DFT results

Within r2SCAN, Rb3AlO3 (C2/m) is found to have a static relative permittivity of 8.7.